Simulation summary

At the DFT-PBEsol level, Fe3Co2Ni(100) surface (Cmmm, orthorhombic) (film thickness 7.6 Å) shows a mean NN distance of 2.402 Å, a z_max − z_min of the slab's atomic positions of 5.896 Å and a shortest nearest-neighbor distance of 2.364 Å.

According to DFT-PBE, the (110) surface of InTe (Fm-3m) (20.0 Å film) has a mean NN distance of 3.064 Å, a z_max − z_min of the slab's atomic positions of 17.89 Å and a shortest nearest-neighbor distance of 3.012 Å.

According to DFT-PBEsol, FeMoSi2(001) surface (P21, monoclinic) (film thickness 4.7 Å) has a mean NN distance of 2.382 Å, a z_max − z_min of the slab's atomic positions of 3.276 Å and a shortest nearest-neighbor distance of 2.337 Å.

At the DFT-PBE level, La4N2S3(100) surface (Pnnm, orthorhombic) (film thickness 10.2 Å) shows a mean NN distance of 2.526 Å, a z_max − z_min of the slab's atomic positions of 11.45 Å and a shortest nearest-neighbor distance of 2.274 Å.

At the DFT-PBE level, Ru3Rh4(100) surface (C2/m, monoclinic) (film thickness 4.5 Å) shows a mean NN distance of 2.535 Å, a z_max − z_min of the slab's atomic positions of 3.399 Å and a shortest nearest-neighbor distance of 2.509 Å.

According to DFT-PBEsol, WSiGe(0001) surface (P3212, trigonal) (film thickness 4.5 Å) has a mean NN distance of 2.522 Å, a z_max − z_min of the slab's atomic positions of 2.926 Å and a shortest nearest-neighbor distance of 2.464 Å.

At the DFT-PBE level, KMnP(100) surface (P4/nmm, tetragonal) (film thickness 9.5 Å) (remark: not the ground state) shows a mean NN distance of 2.587 Å, a z_max − z_min of the slab's atomic positions of 8.227 Å and a shortest nearest-neighbor distance of 2.203 Å.

At the DFT-PBE level, corundum-type diindium trioxide(0001) surface (film thickness 14.8 Å) shows a mean NN distance of 2.118 Å, a z_max − z_min of the slab's atomic positions of 12.56 Å and a shortest nearest-neighbor distance of 2.009 Å.

According to DFT-PBE, a (100) film of Nb2Mo3 (slab thickness ca. 13 Å, Miller indices {211} in the underlying cubic lattice, Re substitution at the outermost Mo positions) has a mean NN distance of 2.629 Å, a geometric thickness (center to center of the outermost atoms) of 11.30 Å and a substituent–host nearest-neighbor distance in the film of 2.498 Å.

According to DFT-PBE, Pb5S4Te(010) surface (C2/m, monoclinic) (film thickness 8.6 Å) has a mean NN distance of 2.777 Å, a z_max − z_min of the slab's atomic positions of 7.378 Å and a shortest nearest-neighbor distance of 2.713 Å.

At the DFT-PBE level, HfZrNbN3(010) surface (Imm2, orthorhombic) (film thickness 4.5 Å) shows a mean NN distance of 2.208 Å, a z_max − z_min of the slab's atomic positions of 2.662 Å and a shortest nearest-neighbor distance of 2.127 Å.

According to DFT-PBEsol, a (11-20) film of calcium disilicide (CaSi2) (thickness ≈ 12 Å, La substituted for the outermost Ca) has a mean NN distance of 2.595 Å, a geometric thickness (center to center of the outermost atoms) of 10.08 Å and a substituent–host nearest-neighbor distance in the film of 3.112 Å.

According to rev-vdW-DF2, a sheet of CdCl2-type cobaltous chloride (2 ML) has a mean NN distance of 2.415 Å, a geometric thickness (center to center of the outermost atoms) of 8.457 Å and a mean interlayer d-spacing of 5.766 Å.

At the DFT-PBEsol level, a (11-20) slab of magnesium germanium nitride (MgGeN2) (P3m1, trigonal) (film thickness 9.6 Å) shows a mean NN distance of 1.856 Å, a z_max − z_min of the slab's atomic positions of 8.547 Å and a shortest nearest-neighbor distance of 1.730 Å.

At the DFT-PBE level, rock-salt scandium(III) nitride(001) surface (film thickness 6.8 Å) shows a mean NN distance of 2.199 Å, a z_max − z_min of the slab's atomic positions of 4.415 Å and a shortest nearest-neighbor distance of 2.190 Å.

At the DFT-PBE level, HfTaC2(10-10) surface (R-3m, rhombohedral) (film thickness 3.7 Å) shows a mean NN distance of 2.128 Å, a z_max − z_min of the slab's atomic positions of 2.469 Å and a shortest nearest-neighbor distance of 2.062 Å.